DFT results

Formula; Theory; Long-wavelength refractive index; Electronic part of the relative permittivity (ε_el); 589 nm refractive index; Abbe number V_d; Photon energy at which the direct absorption coefficient reaches 1 μm⁻¹ [eV]; Calculated E_onset − E_g [eV]; measured
B1 BaSe; r2SCAN+rVV10 shifted to the HSE06 gap; 2.19; 4.78; 2.31; 11; 3.04; 0.23; refractive index 2.268 (B1, at 589 nm), electronic permittivity 4.97 (rock-salt)